Simulation summary

Calculations on Hf$_{4}$ZnTl$_{2}$C$_{2}$ (hafnium zinc thallium carbide) (R3m, no. 160) with r2SCAN yield an E$_{f}$ of -0.51 eV atom⁻¹. With r²SCAN+rVV10, we obtain for CsKAgNbS4 (Fdd2) an E$_{f}$ of -1.06 eV atom⁻¹. Calculations on ZnGaOF$_{3}$ (Pmn2$_{1}$, no. 31) with r²SCAN+rVV10 yield an E$_{f}$ of -2.55 eV atom⁻¹. With r2SCAN, we obtain for Mn2GaB2 (Cmmm) an E$_{f}$ of -0.29 eV atom⁻¹.